Pd$_3$Pt (#187) by r2SCAN → magnetisation 0.32 T, spin polarisation at Fermi level -59 %
Th6Mn23-type Lu$_6$Fe$_{23}$ by r2SCAN → magnetisation 1.49 T, spin polarisation at Fermi level 9 %
InNp2Cl8 (C2/m) by r²SCAN+rVV10 → magnetisation 0.29 T, spin polarisation at Fermi level 100 %
Ce$_4$CuOS$_6$ (#186) by r2SCAN → magnetisation 0.14 T, spin polarisation at Fermi level 100 %
Ti$_2$MnCo (#123) by r2SCAN → magnetisation 0.072 T, spin polarisation at Fermi level 12 %
GaCr3Se5 (C2/m) by r2SCAN → magnetisation 0.52 T
BaCo$_2$SbF$_8$ (#2) by r²SCAN+U → magnetisation 0.31 T, spin polarisation at Fermi level -100 %
MnPt5 (Cmmm) by r2SCAN → magnetisation 0.67 T, spin polarisation at Fermi level 23 %
ordered PuBr$_{1.5}$Cl$_{0.5}$ (#12) by r²SCAN+rVV10 → magnetisation 0.73 T, spin polarisation at Fermi level 100 %
K$_2$Cu$_5$(OH)$_4$Cl$_8$·2H$_2$O (#7) by r²SCAN+U → magnetisation 0.026 T
Ni$_9$CuSn$_2$ (#123) by r2SCAN → magnetisation 0.23 T, spin polarisation at Fermi level -69 %
AgCrF$_6$ (#2) by r²SCAN+U → magnetisation 0.11 T
TaP$_2$O$_7$ (#4) by r2SCAN → magnetisation 0.083 T
BaCo$_2$AsP (#107) by r2SCAN → magnetisation 0.14 T, spin polarisation at Fermi level 42 %
K$_3$Ca(PO$_4$)$_2$ (#12) by r2SCAN → magnetisation 0.056 T
C6H14ClGdN10O7 (P-1) by r²SCAN+rVV10 → magnetisation 0.21 T
Hf$_4$Co$_5$Zn (#123) by r2SCAN → magnetisation 0.22 T, spin polarisation at Fermi level 51 %
TiVMn$_2$ (#123) by r2SCAN → magnetisation 0.23 T, spin polarisation at Fermi level -48 %
ScMgHfFe (#99) by r2SCAN → magnetisation 0.14 T, spin polarisation at Fermi level 56 %
C$_{10}$H$_{14}$MnN$_4$O$_8$ (#2) by r²SCAN+rVV10 → magnetisation 0.17 T
Rb$_3$Y$_2$TiTe$_6$ (#12) by r²SCAN+rVV10 → magnetisation 0.028 T
Y$_8$Ge$_5$Se (#82) by r2SCAN → magnetisation 0.067 T, spin polarisation at Fermi level 74 %
Co$_2$Ni$_3$Rh (#12) by r2SCAN → magnetisation 1.21 T, spin polarisation at Fermi level -69 %
Ni$_2$MnAl (#123) by r2SCAN → magnetisation 1.16 T, spin polarisation at Fermi level -14 %